orthorhombic Ba₄RhGa₃ (space group Pmm2); r2SCAN; shear modulus: 10.1 GPa; Young's modulus: 26.7 GPa; Poisson ratio: 0.31; density: 5.30 g/cm³; hydrostatic bulk modulus: 22.0 GPa; universal anisotropy index: 2.3
Ba3Y3MgSe8 (space group R-3m); r²SCAN+rVV10; states at the Fermi level: 0.21 per eV per atom